Simulation summary

Compound, Space group, Method, Result
Hf3Ni2IrGa3, No. 189, DFT-r2SCAN, mean Bader basin volume (Hf) 13.7 Å³; mean Bader basin volume (Ni) 17.2 Å³; mean Bader basin volume (Ir) 21.3 Å³; mean Bader basin volume (Ga) 15.1 Å³
Sm2Te4O11, C2/c, DFT-r2SCAN, mean Bader basin volume (Sm) 14.7 Å³; mean Bader basin volume (Te) 17.9 Å³; mean Bader basin volume (O) 14.2 Å³
Y3Zn2Ga7, No. 65, DFT-r2SCAN, mean Bader basin volume (Y) 16.4 Å³; mean Bader basin volume (Zn) 17.6 Å³; mean Bader basin volume (Ga) 20.8 Å³
HfZrB4, P6/mmm, DFT-r2SCAN, mean Bader basin volume (Hf) 11.4 Å³; mean Bader basin volume (Zr) 11.9 Å³; mean Bader basin volume (B) 9.3 Å³